First-principles data

Mg2Co2Ga3 (space group C2/m), +2% biaxial strain in the (001) plane / MVS / density of states within about 0.2 eV of the Fermi energy: 0.574 states/eV per atom
PdAuCu₃In (space group P3m1) / WC / density of states within about 0.2 eV of the Fermi energy: 0.338 states/eV per atom
MnFe₂CoNi (space group Fmm2), +1% uniaxial deformation along [010] / vdW-DF2 / density of states within about 0.2 eV of the Fermi energy: 1.249 states/eV per atom / degree of spin polarisation around EF: -2.45 % / maximum spin magnetic moment on a single atom: 2.099 μ_B
Sc2RePt3Si4 (space group P-4m2) / HSE12 / density of states within about 0.2 eV of the Fermi energy: 0.262 states/eV per atom
V₆CrRu (space group P4/mmm) / r²SCAN / density of states within about 0.2 eV of the Fermi energy: 1.034 states/eV per atom
Pd₂CuSn₄ (space group R3̄m), +2% (112̄0) biaxial strain / GAM / density of states within about 0.2 eV of the Fermi energy: 0.409 states/eV per atom / ΔE vs. the undeformed cell: 2.712 meV atom⁻¹ / mean in-plane normal stress in the tension-positive convention: 0.893 GPa
Ti₂NbAl₅ (space group I4/mmm), under +6.75% shear between [100] and [001] / r2SCAN+rVV10 / density of states within about 0.2 eV of the Fermi energy: 0.578 states/eV per atom
YNiGe₂ (space group Cmcm), biaxially strained by +3% in the (010) plane, cell otherwise fixed / r²SCAN / density of states within about 0.2 eV of the Fermi energy: 0.408 states/eV per atom / ΔE vs. the undeformed cell: 19.48 meV atom⁻¹ / mean in-plane normal stress in the tension-positive convention: 5.722 GPa
Nb2W3Sn (space group Cmmm) / GGA-PBEsol / density of states within about 0.2 eV of the Fermi energy: 0.601 states/eV per atom
HfZr₄CN₄ (space group R3m) / vdW-DF-C09 / density of states within about 0.2 eV of the Fermi energy: 0.313 states/eV per atom
CdPtSn (space group F-43m), on the lattice of MgPtSn / r²SCAN / density of states within about 0.2 eV of the Fermi energy: 0.365 states/eV per atom / average Fermi velocity: 11.53 10⁵ m/s / Hill shear modulus: 27.33 GPa / Hill-averaged Young's modulus: 76.71 GPa / stiffness matrix element C11: 166.7 GPa / stiffness matrix element C12: 115.3 GPa
lutetium dicarbide (space group C2/c) / PBEsol+U / density of states within about 0.2 eV of the Fermi energy: 0.244 states/eV per atom
Rb₃RhO₄ (space group I4/mmm) / GGA-PBEsol / density of states within about 0.2 eV of the Fermi energy: 0.546 states/eV per atom / degree of spin polarisation around EF: 99.04 % / maximum spin magnetic moment on a single atom: 0.719 μ_B
TiNbMo₃Al₃ (space group Pmm2) / DFT-LDA / density of states within about 0.2 eV of the Fermi energy: 0.688 states/eV per atom
Co₄AgRu₅ (space group P4/mmm), +2% uniaxial deformation along [100] / vdW-DF-C09 / density of states within about 0.2 eV of the Fermi energy: 1.294 states/eV per atom / degree of spin polarisation around EF: -7.84 % / maximum spin magnetic moment on a single atom: 0.842 μ_B
Ga2AlN2P (space group P3m1), at 10 GPa / PBEsol+D3(BJ) / density of states within about 0.2 eV of the Fermi energy: 0.096 states/eV per atom
SnIn₂Se₂Te₂ (space group I4̄m2) / MN15-L (remark: doubtful) / density of states within about 0.2 eV of the Fermi energy: 0.285 states/eV per atom
IrNiCu₃Al₅ (space group Cm), under +1.5% shear between [100] and [010] / r²SCAN / density of states within about 0.2 eV of the Fermi energy: 0.298 states/eV per atom / ΔE vs. the undeformed cell: 0.795 meV atom⁻¹ / σ_shear: 1.245 GPa
Co₄Ga₃Pb (space group R3̄m) / DFT-LDA / density of states within about 0.2 eV of the Fermi energy: 0.688 states/eV per atom
Fe₃Ni (space group Immm), under 2 GPa pressure / r²SCAN / density of states within about 0.2 eV of the Fermi energy: 0.716 states/eV per atom / average Fermi velocity: 3.622 10⁵ m/s / degree of spin polarisation around EF: -62.86 % / maximum spin magnetic moment on a single atom: 2.861 μ_B
NiAl3 (space group Pmmm), +1.6% biaxial strain in the (001) plane / r²SCAN / density of states within about 0.2 eV of the Fermi energy: 0.397 states/eV per atom / average Fermi velocity: 7.599 10⁵ m/s / mean in-plane normal stress in the tension-positive convention: 1.972 GPa
MnP-type tungsten monophosphide, under +3.6% shear between [001] and [100] / vdW-DF-cx / density of states within about 0.2 eV of the Fermi energy: 0.403 states/eV per atom
Ta₇Ru (space group I4/mmm) / GGA-PBEsol / density of states within about 0.2 eV of the Fermi energy: 0.839 states/eV per atom / Hill shear modulus: 77.10 GPa / Hill-averaged Young's modulus: 207.5 GPa / stiffness matrix element C11: 321.1 GPa / stiffness matrix element C12: 176.4 GPa / stiffness matrix element C13: 173.2 GPa
Hf3Si2N (space group P-3m1) / GGA-PBEsol / density of states within about 0.2 eV of the Fermi energy: 0.440 states/eV per atom
WMoSi₃C₅ (space group R3m), -4.5% (0001) biaxial strain / r²SCAN / density of states within about 0.2 eV of the Fermi energy: 0.407 states/eV per atom / ΔE vs. the undeformed cell: 81.11 meV atom⁻¹ / mean in-plane normal stress in the tension-positive convention: -26.59 GPa
RuPtCuAl (space group F4̄3m) / GGA-PBEsol (remark: doubtful: the average over energy may be far from the value at the Fermi level itself, and can even change the other way) / density of states within about 0.2 eV of the Fermi energy: 1.298 states/eV per atom
tricopper germanide (space group Pm3̄m) / PBEsol+SOC / density of states within about 0.2 eV of the Fermi energy: 0.311 states/eV per atom
RhSn₂ (space group I4/mcm), biaxially strained by +2% in the (001) plane, cell otherwise fixed / AM05 / density of states within about 0.2 eV of the Fermi energy: 0.409 states/eV per atom
InRuGa (space group Cmcm) / mBEEF (remark: doubtful: the average over energy may be far from the value at the Fermi level itself, and can even change the other way) / density of states within about 0.2 eV of the Fermi energy: 0.278 states/eV per atom
niobium(IV) fluoride (space group I4/mmm) / HISS+SOC / density of states within about 0.2 eV of the Fermi energy: 0.268 states/eV per atom
B11 TiAg (space group P4/nmm) / GGA-PBEsol / density of states within about 0.2 eV of the Fermi energy: 0.571 states/eV per atom / Hill shear modulus: 47.07 GPa / Hill-averaged Young's modulus: 125.1 GPa / stiffness matrix element C11: 217.9 GPa / stiffness matrix element C12: 47.71 GPa / stiffness matrix element C13: 100.7 GPa
K2MgCoH6 (space group P-3m1), at 2.5 GPa / AM05 / density of states within about 0.2 eV of the Fermi energy: 0.290 states/eV per atom